DFT results

Formula & Case & Method & Remark & Shortest bond length Mg-O [Å] & Longest bond length Mg-O [Å] & Bond length Mg-O (to the adsorbate) [Å] \\
\hline
bare MgO(100) & surface Mg atom (bonded to 5 O, and to O of the adsorbate; 0.1 Å above the adsorbate-free surface's top heavy atom; one of 2 alike) beside reacted acetylacetone (enol) (split into C5H7O2 (on Mg) and H (on O)), coverage 0.71 per nm² & r2SCAN+rVV10 & other products may be lower & 2.03 & 2.29 & 2.03 \\